Calculated properties

crystal  space group  system  method  remark  result
CdInGaGeN4  I-4  -3% uniaxial strain along [100], other dimensions held  DFT (r2SCAN)  -  computed band-gap energy 1.1 eV
Pd2PtC2  C2, monoclinic  -4.5% biaxial (010) strain at constant perpendicular cell length  optB88-vdW  -  D(E) averaged from about 0.2 eV below to about 0.2 eV above E_F 0.392 states/eV per atom
C10H10Br6IN2P  C2/m, monoclinic  -  r2SCAN+D3(BJ)  -  CBM effective mass 0.79 mₑ
Hf6CN2  P-31m, trigonal  -1.5% equibiaxial strain in (10-10)  r2SCAN-L  -  D(E) averaged from about 0.2 eV below to about 0.2 eV above E_F 0.803 states/eV per atom
Mg2Zn3S5  Imm2  -  DFT (PBEsol)  -  volume per atom 20 A^3/atom
Fe13Ni  Amm2, orthorhombic  +1.5% equibiaxial strain in (100)  DFT (PBEsol)  doubtful  D(E) averaged from about 0.4 eV below to about 0.4 eV above E_F 1.206 states/eV per atom; spin polarization ratio near the Fermi energy 4.62 %; maximum local spin moment 1.736 μB; strain energy E_s 8.533 meV per atom; mean in-plane stress σ_∥ (positive = tensile) 8.636 GPa
PbAg2GeO4  I222, orthorhombic  pressurized to 4 GPa  hybrid DFT (HSE06)  -  CBM effective mass 0.66 mₑ
BaLiSeF  P4/nmm, tetragonal  -  SevenNet-0 (machine-learned potential)  -  polycrystalline shear modulus in the Voigt-Reuss-Hill approximation 20.70 GPa; Young's modulus E in the Hill approximation 53.42 GPa; elastic constant C11 79.70 GPa; elastic constant C12 24.36 GPa; elastic constant C13 31.48 GPa; elastic constant C33 52.74 GPa
NiAg3  P4/nmm, tetragonal  -  DFT (PBEsol)  -  ΔH_f 0.1 eV atom⁻¹
KAlTe2  Cccm, orthorhombic  -  SevenNet-l3i5+D3(BJ) (machine-learned potential)  without LO-TO splitting  ω_max(Γ) 339 cm-1
Ag2Bi2ZrO4Se2  I4/mmm  -  r2SCAN+D3(BJ)  -  hole effective mass (harmonic mean over directions) 0.566 mₑ
In4AsSb3  I-42m  -  PET-OMAD-S (machine-learned potential)  -  compression modulus 44 GPa
ZrVO4  P2/c, monoclinic  ferromagnetic (001) sheets with alternating magnetization  DFT (r2SCAN)  -  computed band-gap energy 0.6 eV
hexasodium disilicate  P2/c, monoclinic  -  DFT (LDA)  -  computed band-gap energy 3.2 eV
aluminium tetraoxycarbide  Cmc21, orthorhombic  strained +6.75% in shear between [010] and [100]  DFT (r2SCAN)  doubtful  hole effective mass (harmonic mean over directions) 4.852 mₑ
ordered Si1.5Ge0.5C3  Cm, monoclinic  -1.2% uniaxial strain parallel to [100]  hybrid DFT (HSE06)  -  computed E_g (direct) 2.011 eV; median optical transition energy 8.087 eV